Calculated properties

crystal  system  functional  remark  result
gas-phase proton-transfer reaction Al(C$_{2}$H$_{5}$)$_{3}$ + HBr → Al(C$_{2}$H$_{5}$)$_{2}$Br + C$_{2}$H$_{6}$  -  r²SCAN-D4//ωB97X-D3(BJ)  -  H(products) − H(reactants) at 298 K -187.2 kJ/mol
the gas-phase ligand exchange SiH2F2 + SiH4 → SiH3F + SiH3F  -  PW6B95-D3(BJ)//ωB97X-D3(BJ)  not checked against measurements  H(products) − H(reactants) at 298 K 27.1 kJ/mol
gas-phase conversion of RhCl(PF3)2 to Rh(SiHCl2)(PF3)2 via silylation by SiH2Cl2 with release of HCl  -  r²SCAN-D4//ωB97X-D3(BJ)  not checked against measurements; an atom bridges the metal and another atom in the product  H(products) − H(reactants) at 298 K 10.6 kJ/mol
the gas-phase reaction Hf(CH3O)(MeCp)2(CH3) + Si(O)(OSiH3)2 → Hf(OSi(CH3)(OSiH3)2)(CH3O)(MeCp)2  second reactant: a molecular model of a silanone, which is an Si=O; surface modeled: silica  PW6B95-D3(BJ)//ωB97X-D3(BJ)  not checked against measurements  H(products) − H(reactants) at 298 K -394.6 kJ/mol
gas-phase formation of ZrH$_{3}$F and AlH$_{2}$F from ZrH$_{2}$F$_{2}$ and AlH$_{3}$ via ligand exchange  -  CCSD(T)//ωB97X-D3(BJ)  not checked against measurements  H(products) − H(reactants) at 298 K 53.1 kJ/mol
gas-phase proton-transfer reaction NbCl$_{4}$F + HF → NbCl$_{3}$F$_{2}$ + HCl  -  CCSD(T)//ωB97X-D3(BJ)  the same calculation in ωB97M-V missed its lab check on transition metals' reaction enthalpies  H(products) − H(reactants) at 298 K -26.6 kJ/mol
gas-phase protolysis RuCp2 + CH3SH → Ru(CH3S)Cp + CpH  -  r²SCAN-D4//ωB97X-D3(BJ)  the same calculation in ωB97M-V missed its lab check on transition metals' reaction enthalpies  H(products) − H(reactants) at 298 K 196.4 kJ/mol
gas-phase reaction of Al(N(CH$_{3}$)$_{2}$)3 with CH$_{3}$ to form Al(CH$_{3}$NCH$_{2}$)(N(CH$_{3}$)$_{2}$)2 and CH$_{4}$  -  PBE0-D3(BJ)//ωB97X-D3(BJ)  -  H(products) − H(reactants) at 298 K -62.1 kJ/mol
gas-phase protonolysis SiH(CH$_{3}$)$_{2}$(N(CH$_{3}$)$_{2}$) + H$_{2}$ → SiH$_{2}$(CH$_{3}$)(N(CH$_{3}$)$_{2}$) + CH$_{4}$  -  PBE0-D3(BJ)//ωB97X-D3(BJ)  -  H(products) − H(reactants) at 298 K -10.9 kJ/mol
gas-phase formation of GeH$_{3}$I and AlHI$_{2}$ from GeH$_{4}$ and AlI$_{3}$ via ligand exchange  -  CCSD(T)//ωB97X-D3(BJ)  not checked against measurements  H(products) − H(reactants) at 298 K 68.1 kJ/mol
gas-phase formation of HfH$_{2}$I$_{2}$ and SiH$_{3}$I from HfHI$_{3}$ and SiH$_{4}$ via ligand exchange  -  r²SCAN-D4//ωB97X-D3(BJ)  not checked against measurements  H(products) − H(reactants) at 298 K 126.4 kJ/mol
gas-phase insertion Ti(CH3)2Cp2 + SiH2 → Ti(SiH2CH3)(CH3)Cp2  -  PBE0-D3(BJ)//ωB97X-D3(BJ)  the same calculation in ωB97M-V missed its lab check on transition metals' reaction enthalpies  H(products) − H(reactants) at 298 K -302.8 kJ/mol
gas-phase ligand exchange Nb((CH3)3CN)(N(CH3)2)3 + Si2H6 → NbH((CH3)3CN)(N(CH3)2)2 + CH3N(CH3)SiH2SiH3  -  r²SCAN-D4//ωB97X-D3(BJ)  not checked against measurements  H(products) − H(reactants) at 298 K 53.3 kJ/mol
the gas-phase ligand exchange YCp3 + AlCl3 → YCp2Cl + AlCpCl2  -  PW6B95-D3(BJ)//ωB97X-D3(BJ)  not checked against measurements  H(products) − H(reactants) at 298 K 3.4 kJ/mol
gas-phase addition pathway from MoOCl$_{3}$ + SiH$_{2}$Cl$_{2}$ to Mo(SiH$_{2}$ClO)Cl$_{4}$  -  PW6B95-D3(BJ)//ωB97X-D3(BJ)  not checked against measurements  H(products) − H(reactants) at 298 K -27.6 kJ/mol
the gas-phase ligand exchange TaHI4 + AlH3 → TaH2I3 + AlH2I  -  PW6B95-D3(BJ)//ωB97X-D3(BJ)  not checked against measurements  H(products) − H(reactants) at 298 K -11.0 kJ/mol
gas-phase formation of Ni(CH$_{2}$CHCH$_{2}$)Cl and Si(CH$_{2}$CHCH$_{2}$)(CH$_{3}$)$_{3}$ from Ni(CH$_{2}$CHCH$_{2}$)$_{2}$ and SiCl(CH$_{3}$)$_{3}$ via ligand exchange  -  ωB97M-V//ωB97X-D3(BJ)  not checked against measurements  H(products) − H(reactants) at 298 K 83.6 kJ/mol; Gibbs free energy of reaction at 100 °C and 1 bar 66.6 kJ/mol; Gibbs free energy of reaction at 200 °C and 1 bar 63.0 kJ/mol; Gibbs free energy of reaction at 300 °C and 1 bar 59.6 kJ/mol; Gibbs free energy of reaction at 400 °C and 1 bar 56.4 kJ/mol
gas-phase proton-transfer reaction In(CH$_{3}$)(NH$_{2}$)$_{2}$ + NH$_{3}$ → In(NH$_{2}$)$_{3}$ + CH$_{4}$  -  CCSD(T)//ωB97X-D3(BJ)  -  H(products) − H(reactants) at 298 K -23.2 kJ/mol
gas-phase oxidative addition of NH$_{3}$ to IrH(PF$_{3}$)$_{3}$ to form IrH$_{2}$(NH$_{2}$)(PF$_{3}$)$_{3}$  -  r²SCAN-D4//ωB97X-D3(BJ)  the same calculation in ωB97M-V missed its lab check on transition metals' reaction enthalpies; a species has a lower, rearranged form; strong spin-orbit coupling is left out; the path may end in a higher isomer of the product; a species is a high-lying triplet, not what would really form  H(products) − H(reactants) at 298 K 196.0 kJ/mol
VOCl$_{3}$ + SiH$_{3}$N(CH$_{3}$)$_{2}$ → VO(N(CH$_{3}$)$_{2}$)Cl$_{2}$ + SiH$_{3}$Cl (ligand exchange, gas phase)  -  r²SCAN-D4//ωB97X-D3(BJ)  not checked against measurements  H(products) − H(reactants) at 298 K -59.8 kJ/mol
protolytic elimination of HCl from RhCl(PF3)2 + H2O2 to form Rh(OOH)(PF3)2 in the gas phase  -  PBE0-D3(BJ)//ωB97X-D3(BJ)  the same calculation in ωB97M-V missed its lab check on transition metals' reaction enthalpies  H(products) − H(reactants) at 298 K 29.0 kJ/mol
gas-phase abstraction Cu(acac)2 + O → Cu(CH$_{3}$C(O)CHC(CH$_{2}$)O)(acac) + OH  acac: acetylacetonate  ωB97M-V//ωB97X-D3(BJ)  this method missed its lab check on transition metals' reaction enthalpies  H(products) − H(reactants) at 298 K -33.8 kJ/mol; Gibbs free energy of reaction at 100 °C and 1 bar -44.7 kJ/mol; Gibbs free energy of reaction at 200 °C and 1 bar -48.1 kJ/mol; Gibbs free energy of reaction at 300 °C and 1 bar -51.6 kJ/mol; Gibbs free energy of reaction at 400 °C and 1 bar -55.2 kJ/mol
gas-phase formation of SnH$_{2}$Cl$_{2}$ and SiH$_{3}$Cl from SnHCl$_{3}$ and SiH$_{4}$ via ligand exchange  -  CCSD(T)//ωB97X-D3(BJ)  not checked against measurements  H(products) − H(reactants) at 298 K -5.2 kJ/mol
gas-phase ligand exchange via proton transfer TaF$_{5}$ + CH$_{3}$C(O)OH → Ta(CH$_{3}$C(O)O)F$_{4}$ + HF  -  PBE0-D3(BJ)//ωB97X-D3(BJ)  the same calculation in ωB97M-V missed its lab check on transition metals' reaction enthalpies  H(products) − H(reactants) at 298 K -12.4 kJ/mol